Calculated properties

the orthorhombic Fe2CoAu(110) surface in Pmmm (6.5 Å slab) was studied in PET-OMat-S (machine-learned potential), where its surface energy per unit area equals 1.5 J m-2.